compound  symmetry  case  functional  remark  result
α-quartz SiO<sub>2</sub>  P3<sub>2</sub>21  complex formed by boron replacing silicon and magnesium replacing silicon, 0 charge state, S = 1/2, symmetry close to C1  DFT-HSE06  -  integrated spin density summed over all B sites 0.00 electrons; integrated spin density summed over all Mg sites 0.00 electrons; integrated spin density summed over all O sites 1.00 electrons; integrated spin density summed over all Si sites 0.00 electrons
Hf(OiPr)4 adsorbed on bare Ru(0001)  -  intact molecule, surface coverage 0.63 nm^-2  r²SCAN+rVV10  this method missed its lab check; counts from the monomer, though the vapour can be largely dimers  adsorption energy (negative if bound) -3.45 eV
Si vacancy close to the SiO<sub>2</sub>/4H-SiC interface, SiO<sub>2</sub> covering both polar faces of the 4H-SiC  -  depth 3.2 Å in the 4H-SiC, SiO<sub>2</sub> on Si-face (0001), interface 1  TASK  one site in one model; a metastable level in HSE06; the defect moves or rebonds away from this site; the same calculation in HSE06 missed its lab check  defect level (+1/0) above E<sub>V</sub> of 4H-SiC 1.90 eV; defect level (0/-1) above E<sub>V</sub> of 4H-SiC 0.41 eV
tetragonal (P42/nmc) Hf<sub>0.5</sub>Zr<sub>0.5</sub>O<sub>2</sub> co-doped with Al on 6.25% and Ce on 3.12% of the cation sites, with compensating vacancies on 1.56% of the O sites  -  fully relaxed, single Zr<sub>15</sub>Hf<sub>14</sub>Al<sub>2</sub>CeO<sub>63</sub> SQS  r²SCAN+rVV10  the tetragonal cell is distorted, and is tetragonal only on average  V/N<sub>cation</sub> 33.49 Å3
gaseous Sn(OtBu)4  -  name: tetrakis(tert-butoxo)tin  ωB97X-D3(BJ)  -  Sn partial atomic charge (Hirshfeld) 0.73 e; Hirshfeld charge on each tert-butoxo ligand -0.18 e
N_O in the TaC(001)/m-HfO<sub>2</sub>(001)/TaC(001) stack  -  interface #1, 9.1 Å from the electrode's outermost atomic layer, in the monoclinic phase of HfO<sub>2</sub>, CN = 3 (Hf), 7.5×10¹³/cm²  LAK  one site in one model; not checked against measurements  formation energy at the metal gate Fermi level, chemical potentials from N<sub>2</sub> and O<sub>2</sub> molecules 2.90 eV
the reaction Si(CH3)2(OC(CF3)(CHC(CF3)(O)))* → hfac* + Si(CH3)2* on Ir(111)  -  hfac: hexafluoroacetylacetonate  rev-vdW-DF2  not checked against measurements  reaction energy for separately adsorbed reactants and products 0.29 eV
cleavage of free Mo(C<sub>4</sub>H<sub>6</sub>)(CO)<sub>4</sub>⁺ into Mo(C<sub>4</sub>H<sub>6</sub>)(CO)<sub>3</sub> and CO with the charge remaining on Mo(C<sub>4</sub>H<sub>6</sub>)(CO)<sub>3</sub>  -  ligand: butadiene  ωB97M-V//ωB97X-D3(BJ)  not checked against measurements; far from the other functionals  dissociation energy (T = 0 K) 1.28 eV
Ga<sub>2</sub>O<sub>3</sub> with an amorphous structure  -  Ga atom (with a share of the trapped electrons; neighbours O at 1.85, 1.93 and 1.99 Å; nearest metal Ga at 2.47 Å; 1.46 Å from the defect) at an O vacancy holding one H (charge -1; as H on metal; the missing O was bonded to 4 Ga; nearest metals Ga at 1.2 Å, Ga at 1.5 Å, Ga at 3.2 Å, Ga at 3.4 Å and Ga at 3.4 Å)  HSE06 ΔSCF on r²SCAN geometries  not checked against measurements; a learned potential made the glass; metals trap two of the electrons, and in HSE06 such forms are almost never as stable as charge +1; without the cell's charged background, about 0.2 eV higher per unit of positive charge  core-electron binding energy shift ΔCEBE of Ga 2p from the Ga mean in the defect-free film -0.13 eV
Mo1 Ni3  Pmmn  averaged over orientations, grain-boundary-free, specularity parameter 0, a shorter than b  PBEsol + a Boltzmann size-effect model  not checked against measurements; its bulk resistivity comes from a calculation that missed its lab check  line resistivity at 295 K (5 nm CD, aspect ratio 1) 79.0 μΩ cm; line resistivity at 295 K (10 nm CD, aspect ratio 1) 57.0 μΩ cm; line resistivity at 295 K (20 nm CD, aspect ratio 1) 46.3 μΩ cm; line resistivity at 295 K (50 nm CD, aspect ratio 1) 40.2 μΩ cm
Cu (110), bare  -  reaction Hf(NMe2)4 → C8H23HfN4* + H* (by C-H scission; Hf(NMe2)4 = tetrakis(dimethylamido)hafnium) at a full inhibitor layer of butanethiol (bound by BuSH → C4H9S* + ½ H2; 5.6 per nm²), 1.08 nm² of surface per supercell  rev-vdW-DF2//r²SCAN+rVV10  not checked against measurements; a surface atom is drawn up, over an unknown barrier; from a constrained structure, not a true saddle; the inhibitors move aside, over an unknown barrier  apparent barrier (transition state vs. separated reactants) 3.14 eV; E<sub>a</sub> from the adsorbed state 3.61 eV
amorphous-phase HfSiO<sub>4</sub>  -  reaction Si-O + H2 → Si-H + H-O of one molecule with one Si-O bond, at one 1.65 Å bond picked as typical, with the attacked Si bonded to 4 O, and the leaving O to 1 Si and 2 Hf at angles of 95° and 127° to the bond, with the molecule beside it, before it reacts  r²SCAN+rVV10  a learned potential made the glass  Bader charge on the attacked Si atom 3.23 e; Bader charge of the leaving oxygen -1.51 e; Bader charge of the molecule-derived attacking H -0.02 e; AIM charge on the hydrogen atom being transferred 0.02 e